BiIn2NiPd (space group P3m1, #156), neutral point defect In_Pd, vs. pure elements, 30 atoms/cell
functional: HSE
remark: doubtful: it includes the strain energy of another functional's geometry
formation energy: 2.20 eV

Ba2CuO6Po (space group Fm-3m, #225), neutral point defect Cu_Po, vs. pure elements, 40 atoms/cell
functional: r2SCAN+D3(BJ)
remark: doubtful: it includes the strain energy of another functional's geometry
formation energy: 3.54 eV

GaTi (space group P-1, #2), neutral point defect Ga_i, 32-atom cell, Ti-rich growth conditions
functional: MACE-MPA-0 (machine-learned potential)
formation energy: 2.13 eV

Br4InK3 (space group I4/mmm, #139), neutral point defect V_Br (next to 1 In and 5 K), vs. pure elements, 32 atoms/cell
functional: GGA-PBEsol
formation energy: 3.82 eV

B3LiN6Sr4 (space group Im-3m, #229), neutral point defect V_N, vs. pure elements, 28 atoms/cell
functional: GGA-PBEsol
formation energy: 3.86 eV

MgLa2Cu3Zn4 (space group P-4m2), neutral Cu vacancy (5-fold site), 30-atom cell, from the pure elements
functional: LDA
remark: doubtful: it includes the strain energy of another functional's geometry
formation energy: 0.81 eV

Ru2Ir9Ni (space group P4/mmm), neutral Ni-on-Ru antisite, 48-atom cell, from the pure elements
functional: r²SCAN
formation energy: 0.48 eV

CS2V2 (space group P-3m1, #164), neutral point defect S_C, vs. pure elements, 35 atoms/cell
functional: rVV10
formation energy: 0.45 eV

CNSc3Sn (space group P-3m1, #164), neutral point defect Sc_Sn, vs. pure elements, 36 atoms/cell
functional: vdW-DF-C09
remark: doubtful: it includes the strain energy of another functional's geometry
formation energy: 1.52 eV

I5InPb2 (space group Fmmm, #69), neutral point defect I_Pb (site 2 of 2), vs. pure elements, 32 atoms/cell
functional: r2SCAN+SOC
remark: doubtful: it includes the strain energy of another functional's geometry
formation energy: 2.92 eV

Nb2Ru3Y (space group P4/mmm, #123), neutral point defect Nb_i, vs. pure elements, 24 atoms/cell
functional: LDA
remark: doubtful: it includes the strain energy of another functional's geometry
formation energy: 4.38 eV

MgScZr2 (space group Pmm2, #25), neutral point defect Mg_Zr (next to 4 Mg, 2 Sc and 6 Zr), vs. pure elements, 32 atoms/cell
functional: r²SCAN
formation energy: 0.27 eV

SbSe2Tl (space group P1, #1), neutral point defect Sb_Se (site 1 of 4), vs. pure elements, 32 atoms/cell
functional: LDA
remark: doubtful: it includes the strain energy of another functional's geometry
formation energy: 1.20 eV

BaIn8Mg4 (space group C2/m, #12), neutral point defect In_Mg (site 1 of 2), vs. pure elements, 26 atoms/cell
functional: r²SCAN
formation energy: 0.29 eV

melilite-type Be2O7SiY2, neutral point defect Be_Si, vs. pure elements, 48 atoms/cell
functional: GGA-PBEsol
formation energy: 6.40 eV

AsKS3 (space group P21, #4), neutral point defect V_As, vs. pure elements, 30 atoms/cell
functional: LDA
remark: doubtful: it includes the strain energy of another functional's geometry
formation energy: 1.88 eV

Ge3LaRu (space group I4mm, #107), neutral point defect V_La, vs. pure elements, 25 atoms/cell
functional: rev-vdW-DF2
remark: doubtful: it includes the strain energy of another functional's geometry
formation energy: 4.99 eV

GeLa3Pt3 (space group P-1, #2), neutral point defect V_La (15-fold site), vs. pure elements, 28 atoms/cell
functional: r²SCAN
formation energy: 3.68 eV

GaLaNPt (space group P4/nmm, #129), neutral point defect Ga_Pt, vs. pure elements, 32 atoms/cell
functional: GGA-PBEsol
formation energy: 0.91 eV

Sr2Rh3Pt (space group R-3m), neutral Rh vacancy, 24-atom cell, from the pure elements
functional: HSE
remark: doubtful: it includes the strain energy of another functional's geometry
formation energy: 1.27 eV

Ni12P7Sc2 (space group P-6, #174), neutral point defect V_P (3-fold site), vs. pure elements, 42 atoms/cell
functional: HSE
remark: doubtful: it includes the strain energy of another functional's geometry
formation energy: 1.92 eV

AgCu8NiPt2 (space group P2/m, #10), neutral point defect C_i, vs. pure elements, 24 atoms/cell
functional: HSE
remark: doubtful: it includes the strain energy of another functional's geometry
formation energy: 1.51 eV

AgGaSr2 (space group P21/m, #11), neutral point defect V_Ga, vs. pure elements, 32 atoms/cell
functional: r²SCAN
formation energy: 1.19 eV

B2 TiZn (space group Pm-3m, #221), neutral point defect V_Zn, 32-atom cell, Zn-rich growth conditions
functional: r²SCAN
formation energy: 2.02 eV

CrRhTi2 (space group P4/mmm, #123), neutral point defect V_Cr, vs. pure elements, 32 atoms/cell
functional: GGA-PBEsol
formation energy: 1.96 eV

F3MoNa3O3 (space group R3, #146), neutral point defect V_F, vs. pure elements, 30 atoms/cell
functional: r2SCAN+rVV10
formation energy: 5.59 eV

Co2Fe2Ni3Pt (space group Pmm2, #25), neutral point defect Ni_Co (next to 2 Co, 4 Fe, 4 Ni and 2 Pt), vs. pure elements, 32 atoms/cell
functional: GGA-PBEsol
formation energy: -0.07 eV

N2NbY (space group Pnma, #62), neutral point defect V_N (next to 3 Nb and 3 Y), vs. pure elements, 32 atoms/cell
functional: GGA-PBEsol
formation energy: 3.22 eV

Rb2As2SSe3 (space group P1), neutral S interstitial, 32-atom cell, from the pure elements
functional: PET-MAD-S 1.6 (machine-learned potential)
formation energy: 0.32 eV

Sc2Pd5Al (space group Pbam), neutral Pd vacancy (next to 2 Al, 6 Pd and 4 Sc), 32-atom cell, from the pure elements
functional: PET-MAD-S 1.6 (machine-learned potential)
formation energy: 1.92 eV

LaPtSn (space group P31m, #157), neutral point defect V_Sn, vs. pure elements, 27 atoms/cell
functional: r²SCAN
formation energy: 1.88 eV

Ac3IO4 (space group P4/mmm, #123), neutral point defect V_I, vs. pure elements, 32 atoms/cell
functional: r²SCAN
formation energy: 4.13 eV